DFT results

Compound & Symmetry & System & Functional & Remark & Result & expt. \\
\hline
MgSiO₃ ilmenite & - & - & B3LYP & - & onset energy of strong light absorption (abs. coeff. 10/μm) 9.121 eV; 589 nm reflectivity 6.055 %; real part of the complex refractive index at 589 nm 1.653; imaginary part of the refractive index at 589 nm 0.000; real part of the complex refractive index at 193 nm 1.759; imaginary part of the refractive index at 193 nm 0.000 & MgSiO3 (enstatite): refractive index = 1.66 (at 589 nm, single listed value) \\
Sc₆TeO₁₂ & R3̄ & under 8 GPa & PBE0 & - & onset energy of strong light absorption (abs. coeff. 10/μm) 7.219 eV; 589 nm reflectivity 10.41 %; real part of the complex refractive index at 589 nm 1.953; imaginary part of the refractive index at 589 nm 0.000; real part of the complex refractive index at 193 nm 2.384; imaginary part of the refractive index at 193 nm 0.008 & - \\
stillwellite-type PbBPO₅ & - & +2.4% biaxial strain parallel to (101̄0) & PBEsol & - & onset energy of strong light absorption (abs. coeff. 10/μm) 4.768 eV; 589 nm reflectivity 11.11 %; real part of the complex refractive index at 589 nm 2.000; imaginary part of the refractive index at 589 nm 0.000; real part of the complex refractive index at 193 nm 2.531; imaginary part of the refractive index at 193 nm 1.136 & - \\
MgGa₂Te₄ & Aem2 & - & HSE06 & - & onset energy of strong light absorption (abs. coeff. 10/μm) 2.527 eV; 589 nm reflectivity 27.99 %; real part of the complex refractive index at 589 nm 3.240; imaginary part of the refractive index at 589 nm 0.139; real part of the complex refractive index at 193 nm 1.803; imaginary part of the refractive index at 193 nm 2.271 & - \\
low quartz (SiO₂) & - & [112̄0], [0001] shear strain component = +1.2% & HLE17 & - & onset energy of strong light absorption (abs. coeff. 10/μm) 8.913 eV; 589 nm reflectivity 3.633 %; real part of the complex refractive index at 589 nm 1.471; imaginary part of the refractive index at 589 nm 0.000; real part of the complex refractive index at 193 nm 1.573; imaginary part of the refractive index at 193 nm 0.000 & unstrained SiO2 (quartz, P3121): refractive index = 1.553 (at 589.3 nm, 293 K) \\
beta-AgAlO₂ & - & (001) in-plane biaxial strain of +1%, no out-of-plane cell relaxation & PBEsol & - & onset energy of strong light absorption (abs. coeff. 10/μm) 3.535 eV; 589 nm reflectivity 13.56 %; real part of the complex refractive index at 589 nm 2.149; imaginary part of the refractive index at 589 nm 0.170; real part of the complex refractive index at 193 nm 2.096; imaginary part of the refractive index at 193 nm 0.874 & - \\
AuS₂TaO₇ & Cmcm & - & rev-vdW-DF2 & - & onset energy of strong light absorption (abs. coeff. 10/μm) 3.492 eV; 589 nm reflectivity 16.15 %; real part of the complex refractive index at 589 nm 2.343; imaginary part of the refractive index at 589 nm 0.041; real part of the complex refractive index at 193 nm 1.764; imaginary part of the refractive index at 193 nm 1.004 & - \\
Ga2HfO5 & Cmcm & - & r2SCAN & - & onset energy of strong light absorption (abs. coeff. 10/μm) 5.348 eV; 589 nm reflectivity 10.55 %; real part of the complex refractive index at 589 nm 1.962; imaginary part of the refractive index at 589 nm 0.000; real part of the complex refractive index at 193 nm 2.574; imaginary part of the refractive index at 193 nm 0.662 & - \\
chalcopyrite MgSiAs₂ & - & [100], [001] shear strain component = +1.5% & SCAN & - & onset energy of strong light absorption (abs. coeff. 10/μm) 2.616 eV; 589 nm reflectivity 31.31 %; real part of the complex refractive index at 589 nm 3.541; imaginary part of the refractive index at 589 nm 0.012; real part of the complex refractive index at 193 nm 1.611; imaginary part of the refractive index at 193 nm 2.452 & - \\
orthorhombic CdTiO₃ & Pnma & uniaxial strain ε = -0.8% along [001] & HSE06 & - & onset energy of strong light absorption (abs. coeff. 10/μm) 4.069 eV; 589 nm reflectivity 17.49 %; real part of the complex refractive index at 589 nm 2.438; imaginary part of the refractive index at 589 nm 0.000; real part of the complex refractive index at 193 nm 1.748; imaginary part of the refractive index at 193 nm 1.124 & - \\
ScAl₆GaN₈ & P3m1 & - & SOGGA11-X & - & onset energy of strong light absorption (abs. coeff. 10/μm) 6.938 eV; 589 nm reflectivity 10.45 %; real part of the complex refractive index at 589 nm 1.955; imaginary part of the refractive index at 589 nm 0.000; real part of the complex refractive index at 193 nm 2.385; imaginary part of the refractive index at 193 nm 0.102 & - \\
Xe & Fm3̄m & - & HLE16 & - & onset energy of strong light absorption (abs. coeff. 10/μm) 9.178 eV; 589 nm reflectivity 2.562 %; real part of the complex refractive index at 589 nm 1.381; imaginary part of the refractive index at 589 nm 0.000; real part of the complex refractive index at 193 nm 1.493; imaginary part of the refractive index at 193 nm 0.000 & Xe (solid, Fm-3m): refractive index = 1.49 (40 K) \\
B₅AlN₄As₂ & R3 & - & HSE06 & - & onset energy of strong light absorption (abs. coeff. 10/μm) 3.952 eV; 589 nm reflectivity 20.72 %; real part of the complex refractive index at 589 nm 2.671; imaginary part of the refractive index at 589 nm 0.000; real part of the complex refractive index at 193 nm 2.663; imaginary part of the refractive index at 193 nm 1.264 & - \\
MgAg2GeSe4 & C2 & - & r2SCAN+rVV10 & - & onset energy of strong light absorption (abs. coeff. 10/μm) 1.922 eV; 589 nm reflectivity 31.61 %; real part of the complex refractive index at 589 nm 3.178; imaginary part of the refractive index at 589 nm 1.063; real part of the complex refractive index at 193 nm 2.403; imaginary part of the refractive index at 193 nm 1.791 & - \\
YInCl₆ & C2/c & - & r2SCAN+D3(BJ) & - & onset energy of strong light absorption (abs. coeff. 10/μm) 4.771 eV; 589 nm reflectivity 9.029 %; real part of the complex refractive index at 589 nm 1.859; imaginary part of the refractive index at 589 nm 0.000; real part of the complex refractive index at 193 nm 2.183; imaginary part of the refractive index at 193 nm 0.721 & - \\
AgAl₃In₂Se₈ & P4̄ & - & HSE06 & - & onset energy of strong light absorption (abs. coeff. 10/μm) 3.519 eV; 589 nm reflectivity 19.90 %; real part of the complex refractive index at 589 nm 2.610; imaginary part of the refractive index at 589 nm 0.035; real part of the complex refractive index at 193 nm 2.431; imaginary part of the refractive index at 193 nm 1.624 & - \\
MgSe & I4̄3m & - & GW (G0W0@HSE06) & - & onset energy of strong light absorption (abs. coeff. 10/μm) 5.776 eV; 589 nm reflectivity 8.706 %; real part of the complex refractive index at 589 nm 1.837; imaginary part of the refractive index at 589 nm 0.000; real part of the complex refractive index at 193 nm 2.767; imaginary part of the refractive index at 193 nm 0.399 & MgSe (phase not stated): refractive index = 2.44 (at 589 nm) \\
MnMoO4 & P4/nbm & on the lattice of CaMoO4 & r2SCAN & - & onset energy of strong light absorption (abs. coeff. 10/μm) 3.197 eV; 589 nm reflectivity 18.88 %; real part of the complex refractive index at 589 nm 2.537; imaginary part of the refractive index at 589 nm 0.016; real part of the complex refractive index at 193 nm 2.166; imaginary part of the refractive index at 193 nm 1.237 & unstrained MnMoO4 (C2/m): refractive index = 2.11 (mean index, strongly birefringent) \\
Al₄As₃Sb & I4̄2m & - & HSE06 & - & onset energy of strong light absorption (abs. coeff. 10/μm) 3.157 eV; 589 nm reflectivity 27.10 %; real part of the complex refractive index at 589 nm 3.170; imaginary part of the refractive index at 589 nm 0.068; real part of the complex refractive index at 193 nm 1.553; imaginary part of the refractive index at 193 nm 2.818 & - \\
InAl₄BAs₆ & Cm & - & PBEsol & - & onset energy of strong light absorption (abs. coeff. 10/μm) 2.122 eV; 589 nm reflectivity 36.37 %; real part of the complex refractive index at 589 nm 3.983; imaginary part of the refractive index at 589 nm 0.457; real part of the complex refractive index at 193 nm 1.101; imaginary part of the refractive index at 193 nm 2.564 & - \\
Sb₄S₂Se₃Te & Pm & at the lattice parameters of In₄S₂Se₃Te & rev-vdW-DF2 & - & onset energy of strong light absorption (abs. coeff. 10/μm) 1.090 eV; 589 nm reflectivity 62.97 %; real part of the complex refractive index at 589 nm 5.779; imaginary part of the refractive index at 589 nm 4.059; real part of the complex refractive index at 193 nm 1.047; imaginary part of the refractive index at 193 nm 1.489 & - \\
NaTaF6 & R-3m & - & r2SCAN & - & onset energy of strong light absorption (abs. coeff. 10/μm) 7.021 eV; 589 nm reflectivity 3.823 %; real part of the complex refractive index at 589 nm 1.486; imaginary part of the refractive index at 589 nm 0.000; real part of the complex refractive index at 193 nm 1.822; imaginary part of the refractive index at 193 nm 0.000 & - \\
CuHg₂AlTe₄ & Pmn2₁ & uniaxial strain ε = -2% along [100] & evGW@r2SCAN & - & onset energy of strong light absorption (abs. coeff. 10/μm) 1.973 eV; 589 nm reflectivity 37.22 %; real part of the complex refractive index at 589 nm 3.964; imaginary part of the refractive index at 589 nm 0.784; real part of the complex refractive index at 193 nm 1.565; imaginary part of the refractive index at 193 nm 2.093 & - \\
As₂SSe₂ & C2/m & under 0.5 GPa & r2SCAN+D4 & doubtful & onset energy of strong light absorption (abs. coeff. 10/μm) 1.265 eV & - \\
stannite Cu2ZnGeS4 & I-42m & - & HSE06 & - & onset energy of strong light absorption (abs. coeff. 10/μm) 2.541 eV; 589 nm reflectivity 24.67 %; real part of the complex refractive index at 589 nm 2.962; imaginary part of the refractive index at 589 nm 0.176; real part of the complex refractive index at 193 nm 2.618; imaginary part of the refractive index at 193 nm 1.436 & Cu2ZnGeS4 (phase not stated): refractive index = 2.65 (at 886 nm, at photon energy 1.4 eV) \\
SnO & Pca2₁ & - & SCAN+rVV10 & - & onset energy of strong light absorption (abs. coeff. 10/μm) 2.855 eV; 589 nm reflectivity 24.13 %; real part of the complex refractive index at 589 nm 2.931; imaginary part of the refractive index at 589 nm 0.000; real part of the complex refractive index at 193 nm 1.526; imaginary part of the refractive index at 193 nm 1.260 & SnO (P4/nmm): refractive index = 2.78 (at 589 nm) \\
CuSbS₂ & Pnma & under 3 GPa & HSE06 & - & onset energy of strong light absorption (abs. coeff. 10/μm) 2.408 eV; 589 nm reflectivity 34.49 %; real part of the complex refractive index at 589 nm 3.844; imaginary part of the refractive index at 589 nm 0.081; real part of the complex refractive index at 193 nm 2.145; imaginary part of the refractive index at 193 nm 1.764 & - \\
Cs₃TlF₆ & I4/mmm & - & DD-RSH-CAM & - & onset energy of strong light absorption (abs. coeff. 10/μm) 9.432 eV; 589 nm reflectivity 2.872 %; real part of the complex refractive index at 589 nm 1.408; imaginary part of the refractive index at 589 nm 0.000; real part of the complex refractive index at 193 nm 1.469; imaginary part of the refractive index at 193 nm 0.000 & - \\
Cd₂BiSbO₆ & R3̄ & - & PBEsol & - & onset energy of strong light absorption (abs. coeff. 10/μm) 2.704 eV; 589 nm reflectivity 20.85 %; real part of the complex refractive index at 589 nm 2.675; imaginary part of the refractive index at 589 nm 0.116; real part of the complex refractive index at 193 nm 1.920; imaginary part of the refractive index at 193 nm 1.147 & - \\
SiS2 & I4/mcm & - & LDA & - & onset energy of strong light absorption (abs. coeff. 10/μm) 3.835 eV; 589 nm reflectivity 17.86 %; real part of the complex refractive index at 589 nm 2.464; imaginary part of the refractive index at 589 nm 0.000; real part of the complex refractive index at 193 nm 2.678; imaginary part of the refractive index at 193 nm 1.861 & - \\
Ca₂HfGeO₆ & I4/m & - & r2SCANh & - & onset energy of strong light absorption (abs. coeff. 10/μm) 6.992 eV; 589 nm reflectivity 10.25 %; real part of the complex refractive index at 589 nm 1.942; imaginary part of the refractive index at 589 nm 0.000; real part of the complex refractive index at 193 nm 2.459; imaginary part of the refractive index at 193 nm 0.001 & - \\
Li2TaBiO6 & R3 & +3% shear strain between [0001] and [11-20] & r2SCAN & - & onset energy of strong light absorption (abs. coeff. 10/μm) 2.672 eV; 589 nm reflectivity 20.26 %; real part of the complex refractive index at 589 nm 2.637; imaginary part of the refractive index at 589 nm 0.005; real part of the complex refractive index at 193 nm 1.847; imaginary part of the refractive index at 193 nm 1.457 & - \\